Simulation summary

formula  system  functional  remark  result
bare (0001)-oriented Ru  band of the umbrella of CH3 bonded to Al (one mode per cell) at the reacting site after the step AlMe2(OiPr) → AlMe(OiPr)* + Me*, 1.0 nm² per periodic cell  DFT (PBEsol)  such values missed their lab check in r2SCAN+rVV10; the product may have lower forms  harmonic normal-mode frequency 1124 1/cm
diffusion of the Mo self-interstitial along the coincidence interface of tetragonal MoSi2(110) with bcc Ta(110)  3:7 coincidence cell, rotation angle 24.7°, Ta strained by 1.4% and -3.1%  r2SCAN meta-GGA  this method missed its lab check; an idealized interface; metastable, as the host can rebuild around the defect; the defect's lowest form includes an antisite, and might come apart  segregation energy relative to the same defect in bulk MoSi2 (negative = favourable) -3.31 eV
near-interface N dangling bond back-bonded to three Ga atoms in Si3N4/GaN(1-100)  1.1 Å from interface 2 on the GaN side  HSE06 hybrid DFT  one site in one model  integrated spin density in charge state -1 0.00 μ_B; N–Ga bond length, the shortest bond of the N atom, in charge state -1 1.828 Å; IAO partial charge on N (charge state -1) -0.94 e
CH3CH2OH* → CH2CH2OH* + H*, Rh(111), 2.5 Me-amd nm⁻² precoverage  1.57 nm² cell, Me-amd: N,N'-dimethylacetamidinate  rev-vdW-DF2  this method missed its lab check on clean surfaces' barriers  Ea from the adsorbed reactant 0.87 eV; ETS − E(separately adsorbed products) 0.70 eV
reaction Al(CH3CH(CH2)CH3)(EtCp)* → Al(CH3CH(CH2)CH3)* + (EtCp)* on Al-terminated Ni2Al3(10-11)  -  harmonic transition-state theory on r²SCAN+rVV10//rev-vdW-DF2  the same calculation in rev-vdW-DF2 missed its lab check on barriers; an adsorbate's ring lies on the surface, and has nearly left its metal; no saddle, as the path falls straight to the products  200 °C forward rate constant, log10(k/s⁻¹) 11.2; 300 °C forward rate constant, log10(k/s⁻¹) 11.6; 400 °C forward rate constant, log10(k/s⁻¹) 11.8
adsorbate-free Si(100) with tilted dimers in a p(2×2) arrangement  band of the Hf-N stretch of N bonded to two C and Hf (mixed with the symmetric Hf-C stretch of CH bonded to two C and Hf; the lower in wavenumber of 2 such; one mode per cell) at the reacting site after the step HfCp(NMe2)3 → Hf(C5H5)(NMe2)2* + NMe2*, 1.2 nm² per periodic cell  r²SCAN+rVV10  the product may have lower forms  avg. bond length (stretching bonds) 2.020 Å; Cartesian harmonic force constant k coupling the two atoms along their bond 17.5 eV/Å²; participation of the named motion in the band 34 %
scission of SiH3CH3* into CH3* and SiH3* on Si-terminated MoSi2 (112) in its tetragonal form, precovered with 16.9 F atoms per nm²  slab cell with a surface area of 1.24 nm²  r²SCAN+rVV10//rev-vdW-DF2  the same calculation in rev-vdW-DF2 missed its lab check on clean surfaces' barriers; the layer has a lower arrangement that the search missed; the surface itself rearranges; the layer rearranges into a higher form than its reference, and a lower one may exist; may include a further rebuilding of the surface  Ea,app (from the gas-phase reactant) 3.31 eV
Ta self-diffusion along the Σ3 (112)[1-10] symmetric tilt grain boundary in bcc Ta  -  RPBE  the same calculation in r2SCAN missed its lab check  energy of formation of a Ta vacancy 2.52 eV; E_f(Ta_i) 3.86 eV